Compound  Symmetry  System  Method  Remark  Result
PtPdSi<sub>2</sub>  Pmn2<sub>1</sub>  uniaxially strained by -3% along [100]  SCAN  -  DOS within ~0.2 eV of E<sub>F</sub> 0.268 states/eV per atom
antifluorite K<sub>2</sub>Te  -  -  PBE  -  electron effective mass m* 0.30 m_e
KScPb2O6  Amm2  on the lattice of KScTi2O6  PBE  doubtful  hole effective mass (harmonic mean over directions) 1.399 m_e
Ag<sub>3</sub>PS<sub>3</sub>  R3c  using the Ag<sub>3</sub>AsS<sub>3</sub> cell parameters  MS2  -  calculated lowest direct bandgap 2.126 eV